First-principles data

barium rhodium nitride (Ba2RhN2) (I4/mmm, tetragonal) was studied in r2SCAN, where its daylight transmission at 10 nm thickness equals 50 %.
Within r2SCAN, InTiSe2 (R-3m) is found to have a daylight transmission at 10 nm thickness of 44 %.
Within r2SCAN+rVV10, Ag2ICl2 (Immm, orthorhombic) is found to have a daylight transmission at 10 nm thickness of 81 %.
As3P (Cmcm, orthorhombic) was studied in r2SCAN, where its daylight transmission at 10 nm thickness equals 17 %.